{"compound": "tetragonal Ni14VSi", "space_group": "P4/mmm", "method": "DFT (r2SCAN)", "formation energy per atom [eV atom⁻¹]": -0.1}
{"compound": "monoclinic Zr4N5", "space_group": "C2/m", "method": "DFT (r2SCAN)", "formation energy per atom [eV atom⁻¹]": -1.8}
{"compound": "orthorhombic Ta2TiSr2Cs2O10", "space_group": "Fmm2", "method": "DFT (r2SCAN)", "formation energy per atom [eV atom⁻¹]": -3.1}
{"compound": "monoclinic rhenium dinitride", "space_group": "P21/c", "method": "DFT (r2SCAN)", "formation energy per atom [eV atom⁻¹]": 0.7}